Calculated properties

- Hf₂ON₂ (space group #139): r2SCAN mean linear CTE at 300 K 0.9 ppm/K, average linear thermal expansion coefficient between 300 and 1000 K 1.9 ppm/K, fully quasi-harmonic thermal expansion coefficient at 300 K 0.9 ppm/K, mode-averaged Grüneisen parameter ⟨γ⟩ at T = 300 K 0.25, thermal pressure slope α_V·K_T at 300 K 0.45 MPa/K, relative volume increase due to zero-point motion 0.43 % of volume
- V5S8 (space group C2/m): r2SCAN mean linear CTE at 300 K 10.7 ppm/K, average linear thermal expansion coefficient between 300 and 1000 K 11.7 ppm/K, fully quasi-harmonic thermal expansion coefficient at 300 K 11.1 ppm/K, mode-averaged Grüneisen parameter ⟨γ⟩ at T = 300 K 1.03, thermal pressure slope α_V·K_T at 300 K 2.2 MPa/K, relative volume increase due to zero-point motion 0.65 % of volume
- BiInO₃ (bismuth indate) (space group #62): r2SCAN mean linear CTE at 300 K 7.7 ppm/K, average linear thermal expansion coefficient between 300 and 1000 K 8.7 ppm/K, fully quasi-harmonic thermal expansion coefficient at 300 K 8.0 ppm/K, mode-averaged Grüneisen parameter ⟨γ⟩ at T = 300 K 1.32, thermal pressure slope α_V·K_T at 300 K 3.3 MPa/K, relative volume increase due to zero-point motion 0.56 % of volume
- h-zirconium ruthenium phosphide (space group #189): r2SCAN mean linear CTE at 300 K 8.4 ppm/K, average linear thermal expansion coefficient between 300 and 1000 K 9.0 ppm/K, fully quasi-harmonic thermal expansion coefficient at 300 K 8.9 ppm/K, mode-averaged Grüneisen parameter ⟨γ⟩ at T = 300 K 2.21, thermal pressure slope α_V·K_T at 300 K 5.5 MPa/K, relative volume increase due to zero-point motion 0.40 % of volume